## Tl2U3O8(IO3)4 [P-1]
r2SCAN meta-GGA results
average electron effective mass: 35.00 m_e

## C16H15N3 [P-1, No. 2]
r2SCAN+rVV10 results
average electron effective mass: 10.00 m_e

## Sn3Ag2Te4 [C2/m, No. 12]
r2SCAN+rVV10 results
average electron effective mass: 0.13 m_e

## C15H12N2OS [P-1]
r2SCAN+rVV10 results
average electron effective mass: 10.00 m_e

## ordered LiIn0.5Ga0.5S2 [I-4, No. 82]
r2SCAN meta-GGA results
average electron effective mass: 0.37 m_e

## C12H14N2O6S [C2/c, No. 15]
r2SCAN+rVV10 results
average electron effective mass: 3.90 m_e

## MoMgCa2O6 [C2/m, No. 12]
r2SCAN meta-GGA results
average electron effective mass: 1.60 m_e

## C11H12Cl2 [P-1, No. 2]
r2SCAN+rVV10 results
average electron effective mass: 2.70 m_e